{"compound": "trigonal Se", "space_group": "P3221", "system": "uniaxial ε_[11-20] = -2.25%, ε_⊥ = 0", "method": "r²SCAN+D3(BJ)", "total energy per atom referenced to zero strain [meV/atom]": 1.129, "uniaxial stress σ (positive in tension) [GPa]": -0.528}
{"compound": "tetragonal TaAs", "space_group": "I41md", "system": "(001) in-plane biaxial strain of -1.5%", "method": "SevenNet-0+D3(BJ) (machine-learned potential)", "total energy per atom referenced to zero strain [meV/atom]": 6.027, "average in-plane normal stress (+ tensile, − compressive) [GPa]": -3.656}
{"compound": "orthorhombic Ga3AlP4", "space_group": "Amm2", "system": "(001) in-plane biaxial strain of +1.5%", "method": "PET-OMat-S (machine-learned potential)", "total energy per atom referenced to zero strain [meV/atom]": 3.656, "average in-plane normal stress (+ tensile, − compressive) [GPa]": 1.835}
{"compound": "W3GeSi5", "space_group": "Fmm2", "system": "-3% uniaxial strain along [001], other dimensions held", "method": "MACE-MPA-0 (machine-learned potential)", "total energy per atom referenced to zero strain [meV/atom]": 25.50, "uniaxial stress σ (positive in tension) [GPa]": -20.50}